First-principles data

According to LAK on r2SCAN geometries, an O atom (bonded to 2 In and 1 Ga; to 2 In, 1 Ga and 1 Zn without the defect; 2.74 Å from the defect) at an O vacancy holding one H (charge +1; as H on metal; the missing O was bonded to 2 In and 2 Zn; nearest metals Zn at 1.9 Å, In at 2.0 Å, In at 2.4 Å, Zn at 2.5 Å and Zn at 3.8 Å) in amorphous form of InGaZnO4 (remark: such values missed their lab check; a learned potential made the glass) has a nuclear quadrupole coupling constant C_Q of ¹⁷O of 4.72 MHz.